DFT results

compound, system, method, remark, "solute binding energy relative to a substitutional site in bulk NiAl, negative if bound [eV]"
Co substituting for Ni at the Σ3 (112)[11̄0] symmetric tilt grain boundary in NiAl with the CsCl structure, "substituting on the most open Ni site, one solute atom per 0.80 nm²", r2SCAN, not checked against measurements, 0.13